Calculated properties

## Ti₄Ni₃PtGe₄ (#215)
SevenNet-0 (machine-learned potential) results
transverse speed of sound in a polycrystal: 2.053 km/s
elastic Debye temperature: 274.7 K

## FeTi2O5 (Cmcm)
r2SCAN+rVV10 results
net moment: 0.50 μB per atom